At the PBEsol level, CmAs (Fm-3m, #225) shows a N(E) within ~0.2 eV of EF of 0.207 states/eV per atom, a mean Fermi velocity ⟨vF⟩ of 4.744 10⁵ m/s, a spin polarization near the Fermi level of 5.99 % and a largest on-site spin moment of 6.654 Bohr magnetons.
At the r²SCAN level, the (010) surface of CoCu7 (P21/m) (6.2 Å film) shows a N(E) within ~0.2 eV of EF of 0.387 states/eV per atom and a spin polarization near the Fermi level of -13.64 %.
According to optB88-vdW, a (101)-oriented surface of Hf5NbRu4 (P4/mmm, #123) (12.6 Å film) has a N(E) within ~0.2 eV of EF of 0.595 states/eV per atom.
At the r²SCAN+SOC level, a (100)-oriented surface of Mg3Rh2Zn4 (C2/m, #12) (16.6 Å film) shows a N(E) within ~0.2 eV of EF of 0.323 states/eV per atom.
According to TM, Ta2Ru3Al (P4/mmm, #123) has a N(E) within ~0.2 eV of EF of 0.782 states/eV per atom.
At the r²SCAN level, the (001) surface of ScZr2Co (Pnma) (8.5 Å film) shows a N(E) within ~0.2 eV of EF of 1.317 states/eV per atom.
At the PBEsol level, a (010)-oriented surface of Ir5RhAl6 (Cmmm, #65) (19.0 Å film) shows a N(E) within ~0.2 eV of EF of 0.264 states/eV per atom.
At the r²SCAN+SOC level, a (100)-oriented surface of PdPtGe (I-4m2, #119) (7.9 Å film) shows a N(E) within ~0.2 eV of EF of 0.585 states/eV per atom.
At the PBEsol level, a thin (100)-oriented layer of ScFeSi (about 10 Å thick (on the ordered crystal's own axes), with Co for the outermost Fe) shows a N(E) within ~0.2 eV of EF of 0.747 states/eV per atom, a spin polarization near the Fermi level of -0.66 % and a largest on-site spin moment of 0.414 Bohr magnetons.
At the PBEsol level, the (11-20) surface of Sc4Pt2AgZn (R-3m) (7.0 Å film) shows a N(E) within ~0.2 eV of EF of 0.836 states/eV per atom.
According to PBEsol, a (100)-oriented surface of NiAg2Cu4 (I4mm, #107) (5.5 Å film) has a N(E) within ~0.2 eV of EF of 0.567 states/eV per atom.
At the r²SCAN+rVV10 level, a (101)-oriented surface of ordered TiIn0.8Al0.2 (P4/mmm, #123) (8.7 Å film) shows a N(E) within ~0.2 eV of EF of 0.904 states/eV per atom.